DFT results

Crystal & Space group & System & Theory & Remark & Result \\
\hline
Cs2PdSi5S12 & I4/mcm & P on S's site & r2SCAN, against HSE06's band edges & - & defect's acceptor level, above the valence-band top 1.39 eV; defect's deepest level, from the nearer band edge 1.39 eV \\
orthorhombic Al7As5Se3 & Pmc2_1, No. 26 & Ge_As & r2SCAN+rVV10, against HSE06's band edges & - & defect's acceptor level, above the valence-band top 0.61 eV; defect's deepest level, from the nearer band edge 0.61 eV; peak energy of the acceptor's emission 1.85 eV; defect's classical barrier to capture 3.03 eV \\
RbMg2AsI2 & P-4m2 & Te on I's site & r2SCAN+rVV10, against HSE06's band edges & - & defect's acceptor level, above the valence-band top 0.68 eV; defect's deepest level, from the nearer band edge 0.68 eV \\
Ga2SiO5 & C2/c & interstitial F & r2SCAN, against HSE06's band edges & - & defect's acceptor level, above the valence-band top 2.45 eV; defect's deepest level, from the nearer band edge 2.45 eV \\
orthorhombic Be4SeS3 & Pmn2_1, No. 31 & P_S & r2SCAN, against HSE06's band edges & - & defect's acceptor level, above the valence-band top 1.40 eV; defect's deepest level, from the nearer band edge 1.40 eV; peak energy of the acceptor's emission 2.61 eV; defect's classical barrier to capture 3.73 eV \\
tetragonal CuBe2GaTe4 & I-42m, No. 121 & V_Cu & a hydrogen-like model (on r2SCAN's band mass) & a hydrogen-like estimate & defect's acceptor level, above the valence-band top 0.05 eV; defect's deepest level, from the nearer band edge 0.05 eV \\
Cd4PS2Cl & I-4 & Na on Cd's site & r2SCAN+rVV10, against HSE06's band edges & - & defect's acceptor level, above the valence-band top 1.13 eV; defect's deepest level, from the nearer band edge 0.81 eV \\
AgInSiS4 & I-4 & B on Si's site & r2SCAN, against HSE06's band edges & - & defect's acceptor level, above the valence-band top 0.78 eV; defect's deepest level, from the nearer band edge 0.78 eV; peak energy of the acceptor's emission 1.44 eV; defect's classical barrier to capture 0.76 eV \\
tetragonal AgBS2 & I-42d, No. 122 & Be_B & a hydrogen-like model (on r2SCAN+rVV10's band mass) & a hydrogen-like estimate & defect's acceptor level, above the valence-band top 0.14 eV; defect's deepest level, from the nearer band edge 0.14 eV \\
rhombohedral Be4BPS4 & R3m, No. 160 & Li_Be & r2SCAN, against HSE06's band edges & - & defect's acceptor level, above the valence-band top 0.15 eV; defect's deepest level, from the nearer band edge 0.15 eV \\
trigonal BiW2S4Cl3 & P312, No. 149 & P_S & r2SCAN+rVV10, against HSE06's band edges & - & defect's acceptor level, above the valence-band top 0.27 eV; defect's deepest level, from the nearer band edge 0.27 eV; peak energy of the acceptor's emission 1.63 eV; defect's classical barrier to capture 7.46 eV \\
hexagonal Mg3OsI8 & P6_3mc, No. 186 & Li_Mg & r2SCAN+rVV10, against HSE06's band edges & - & defect's acceptor level, above the valence-band top 0.87 eV; defect's deepest level, from the nearer band edge 0.87 eV; peak energy of the acceptor's emission 1.90 eV; defect's classical barrier to capture 7.60 eV \\